DFT results

TaVS5 [I4mm]
functional: GGA-PBEsol
density of states within about 0.2 eV of the Fermi energy: 0.579 states/eV per atom

Ge3Sn [P-4m2]
functional: GGA-PBE
ΔEf: 0.04 eV/atom